Calculated properties

| Crystal | Space group | Method | Remark | me* [m0] |
|---|---|---|---|---|
| MgZnPoTe | Cc | mTASK | - | 0.18 |
| Cd₄PbTe₂Se₃ | #8 | PBEsol | - | 0.41 |
| Al₂GaAs₂Sb | #156 | r2SCAN+rVV10 | - | 0.07 |
| Sr₂SiO₄ (strontium orthosilicate) | #139 | LDA | - | 0.54 |
| Ac₂CaO₄ | #139 | PBEsol | - | 0.52 |
| Sn₄Mg₂Te₂SSe₃ | #8 | AK13 | doubtful | 0.32 |
| LaZnPO | R-3m | mTASK | - | 0.29 |
| CuSiAsS | #160 | HSE06 | - | 0.26 |
| TaCu₃S₃Se | #160 | PBEsol | - | 1.20 |
| Be₂Si₂Bi₃Sb | #5 | SCAN+rVV10 | - | 0.15 |
| ScSr₂PO₆ | #225 | PBEsol | - | 0.96 |
| Ca2MgH6 | P-3m1 | OFR2 | - | 0.50 |
| CdK₄AsP | #160 | LDA | - | 0.24 |
| PtSnO₄ | #10 | r2SCAN | - | 0.62 |
| Hf₃Te₂SeH₃I₃ | #8 | rVV10 | doubtful | 0.89 |
| Mg₃RbCs₂H₉ | #166 | r2SCAN | - | 0.40 |